At the PBE level, NbO10Ta2V [Pm] (+3% uniaxial strain along [100]) shows a total energy per atom referenced to zero strain of 5.372 meV atom⁻¹ and an applied uniaxial stress (σ > 0 for tension) of 3.946 GPa.

At the SevenNet-0 (machine-learned potential) level, a free-standing 2D crystal of LuS2Se2Ta (+0.5% biaxial strain in its plane) shows a total energy per atom referenced to zero strain of 0.378 meV atom⁻¹ and a mean in-plane 2D stress (positive = tensile) of 0.289 N/m.

At the r2SCAN level, InMg2O6V [Cc] (+1% biaxial strain in the (001) plane) shows a total energy per atom referenced to zero strain of 1.076 meV atom⁻¹ and a mean in-plane stress σ_∥ (positive = tensile) of 1.618 GPa.

At the Tersoff (force field) level, CSi7 [P-43m] (-4.5% biaxial strain in the (001) plane, other dimensions held) shows a total energy per atom referenced to zero strain of 62.89 meV atom⁻¹ and a mean in-plane stress σ_∥ (positive = tensile) of -14.72 GPa.

According to GFN1-xTB (tight binding), a free-standing 2D crystal of PtS4Zr (+1.6% uniaxial strain along a shortest lattice vector, other dimensions held) has a total energy per atom referenced to zero strain of 1.796 meV atom⁻¹ and a σ_2D (uniaxial, tensile positive) of 0.960 N/m.

According to GFN1-xTB (tight binding), AsIn2P [P-4m2] (+2% biaxial strain in the (110) plane) has a total energy per atom referenced to zero strain of 3.963 meV atom⁻¹ and a mean in-plane stress σ_∥ (positive = tensile) of 1.155 GPa.

According to LAK, GeSi2Sn2 [Imm2] (+2.4% uniaxial strain along [100]) has a total energy per atom referenced to zero strain of 5.078 meV atom⁻¹ and an applied uniaxial stress (σ > 0 for tension) of 2.458 GPa.

According to PET-OMAD-S (machine-learned potential), Ni3Sb [Pmmn] (+1% uniaxial strain along [001]) has a total energy per atom referenced to zero strain of 0.546 meV atom⁻¹ and an applied uniaxial stress (σ > 0 for tension) of 1.424 GPa.

At the MACE-MPA-0+D3(BJ) (machine-learned potential) level, MoS4W [R3m] (+2.4% biaxial strain in the (0001) plane) shows a total energy per atom referenced to zero strain of 20.26 meV atom⁻¹ and a mean in-plane stress σ_∥ (positive = tensile) of 7.276 GPa.

According to PBEsol, a free-standing 2D crystal of S2Zr (+1% biaxial strain in its plane) has a total energy per atom referenced to zero strain of 2.046 meV atom⁻¹ and a mean in-plane 2D stress (positive = tensile) of 0.899 N/m.

According to PBEsol, HfO6Sr2Ti [Pmm2] (+2.25% uniaxial strain along [100]) has a total energy per atom referenced to zero strain of 5.426 meV atom⁻¹ and an applied uniaxial stress (σ > 0 for tension) of 6.111 GPa.

According to PBEsol, cubic O3SrTi [Pm-3m] (-2% uniaxial strain along [110]) has a total energy per atom referenced to zero strain of 4.439 meV atom⁻¹ and an applied uniaxial stress (σ > 0 for tension) of -5.987 GPa.

According to PBEsol, L12 In3Sc (-1.5% biaxial strain in the (111) plane, other dimensions held) has a total energy per atom referenced to zero strain of 5.161 meV atom⁻¹ and a mean in-plane stress σ_∥ (positive = tensile) of -2.484 GPa.

According to MACE-MPA-0 (machine-learned potential), In6GaAlN8 [P3m1] (+3% biaxial strain in the (0001) plane) has a total energy per atom referenced to zero strain of 19.76 meV atom⁻¹ and a mean in-plane stress σ_∥ (positive = tensile) of 6.784 GPa.

At the PET-OMat-S (machine-learned potential) level, a free-standing 2D crystal of CIY (+2.25% uniaxial strain along a shortest lattice vector, other dimensions held) shows a total energy per atom referenced to zero strain of 3.405 meV atom⁻¹ and a σ_2D (uniaxial, tensile positive) of 1.998 N/m.

At the PBEsol level, Ba2Hf2P3Cl3 [P-6m2] (-4.5% biaxial strain in the (0001) plane, other dimensions held) (remark: doubtful) shows a total energy per atom referenced to zero strain of 31.63 meV atom⁻¹.

According to GFN1-xTB (tight binding), rhombohedral Bi2Se3 (-1% biaxial strain in the (0001) plane) has a total energy per atom referenced to zero strain of 1.206 meV atom⁻¹ and a mean in-plane stress σ_∥ (positive = tensile) of -0.763 GPa.

At the Stillinger-Weber (force field) level, Cd6S7Zn [Cm] (+3.38% shear strain between [100] and [010]) shows a total energy per atom referenced to zero strain of 3.592 meV atom⁻¹ and a shear component of the stress tensor of 1.419 GPa.

At the MACE-MPA-0 (machine-learned potential) level, O6RuSnSr2 [C2/m] (-1% biaxial strain in the (100) plane) shows a total energy per atom referenced to zero strain of 2.191 meV atom⁻¹ and a mean in-plane stress σ_∥ (positive = tensile) of -2.677 GPa.

According to r2SCAN, N2TaV [P3m1] (-3% uniaxial strain along [0001]) (remark: doubtful) has a total energy per atom referenced to zero strain of 18.60 meV atom⁻¹.

At the PBE level, a free-standing 2D crystal of HfPt2SSe5 (-2% uniaxial strain along a shortest lattice vector) shows a total energy per atom referenced to zero strain of 3.779 meV atom⁻¹ and a σ_2D (uniaxial, tensile positive) of -1.489 N/m.

At the MACE-MPA-0 (machine-learned potential) level, Ag2TmY [Fm-3m] (+1.5% biaxial strain in the (111) plane) shows a total energy per atom referenced to zero strain of 4.063 meV atom⁻¹ and a mean in-plane stress σ_∥ (positive = tensile) of 1.796 GPa.

According to MS2, Ag3Li [P63/mmc] (+3% biaxial strain in the (0001) plane, other dimensions held) (remark: doubtful: it includes the strain energy of another functional's geometry) has a total energy per atom referenced to zero strain of 11.33 meV atom⁻¹.

According to PBEsol+D3(BJ), trigonal Se [P3221] (-2.25% uniaxial strain along [11-20], other dimensions held) (remark: doubtful: it relaxed to a cell whose proportions differ from the given one's by over 8%) has a total energy per atom referenced to zero strain of 3.097 meV atom⁻¹ and an applied uniaxial stress (σ > 0 for tension) of -1.642 GPa.